{"formula": "Cs2SiB4O9", "sg": "C2", "case": "gap: G0W0", "xc": "G₀W₀@r2SCAN", "calculated minimum direct G0W0 band gap without excitonic effects [eV]": 8.02}
{"formula": "Ir2NbAl", "sg": "I4/mmm", "case": "(101) surface", "xc": "r2SCAN", "work function [eV]": 4.88}
{"formula": "Ba2(O2)F2", "sg": "Cmce", "xc": "HSE06", "calculated minimum vertical gap between the valence and conduction bands [eV]": 4.34, "calculated band gap with SOC [eV]": 4.32, "crystallographic density Dx [g/cm3]": 5.31, "E_compound − E_competing phases [meV/atom]": 186}
{"formula": "Cu₂NiSiO₅", "sg": "C2/m", "xc": "r2SCAN+U", "max. atomic moment [μB]": 1.71, "saturation magnetization [T]": 0.00, "ferromagnetic stabilization energy relative to the lowest competing magnetic order [meV per magnetic atom]": -6}
{"formula": "MnAl₂Si(101) slab", "sg": "P4₂/mnm", "case": "no spin", "xc": "r2SCAN", "remark": "may be polar", "surface energy γ [J/m2]": 1.89}
{"formula": "Zr23TaN12", "sg": "Pmm2", "xc": "r2SCAN", "atomic volume [Å3/atom]": 16.0}
{"formula": "Al15Sn8MoO32", "sg": "P1", "xc": "r2SCAN", "bulk elastic modulus [GPa]": 60}
{"formula": "LaScAu", "sg": "P4/nmm", "xc": "r2SCAN+rVV10", "atomic volume [Å3/atom]": 26.1}
{"formula": "Ba₂BeN₂", "sg": "I4/mmm", "xc": "r2SCAN", "net magnetization [μ_B/atom]": 0.00}
{"formula": "Zr₂Fe₃Si(101̄1) slab", "sg": "P6₃/mmc", "xc": "r2SCAN", "work function [eV]": 3.43}
{"formula": "LaCoIn₄", "sg": "Cmcm", "xc": "r2SCAN", "bulk elastic modulus [GPa]": 62}
{"formula": "Sc₄Si₂N", "sg": "Immm", "xc": "r2SCAN", "net magnetization [μ_B/atom]": 0.13}
{"formula": "PdSbO4", "sg": "P21/c", "case": "(11-1) surface, on: anion", "xc": "r2SCAN", "ΔE_H* (anion site) [eV]": -1.61}
{"formula": "manganous ferrocyanide", "sg": "P3̄1m", "xc": "HSE06", "calculated band gap [eV]": 4.89}
{"formula": "CaZr₂N₃(102) slab", "sg": "Pnma", "xc": "r2SCAN", "work function [eV]": 1.88}
{"formula": "Pt8Te", "sg": "I4/mmm", "xc": "r2SCAN", "net magnetization [μ_B/atom]": 0.00}
{"formula": "Ni3Sn-type Ti₃In(101̄0) slab", "xc": "r2SCAN", "work function [eV]": 4.22}
{"formula": "cubic BAs", "sg": "F-43m", "xc": "r2SCAN+rVV10", "elongation of the equilibrium crystal habit": 1, "flatness of the equilibrium crystal habit": 1, "weighted surface energy of the Wulff shape [J/m2]": 1.82, "formation energy of a 5 nm nanoparticle [eV/atom]": 0.078, "sphericity of the Wulff shape": 0.954}
{"formula": "Ba₃Ta₅O₁₅", "sg": "P4/mbm", "xc": "HSE06", "net magnetization [μ_B/atom]": 0.00}
{"formula": "Cu2Ga2Se3S", "sg": "C2", "xc": "r2SCAN+rVV10", "net magnetization [μ_B/atom]": 0.00}
{"formula": "ordered CdGe₀.₅Si₀.₅P₂", "sg": "I4̄", "xc": "HSE06", "calculated band gap [eV]": 2.05}
{"formula": "Ba3HfTa4O15", "sg": "Pc", "xc": "r2SCAN+rVV10", "bulk elastic modulus [GPa]": 170}
{"formula": "Ni₆SnTeSe(001) slab", "sg": "I4mm", "xc": "r2SCAN+rVV10", "surface energy γ [J/m2]": 0.66}
{"formula": "Au3Bi5Sb", "sg": "P31m", "case": "(0001) surface", "xc": "r2SCAN+D4", "surface energy γ [J/m2]": 0.45}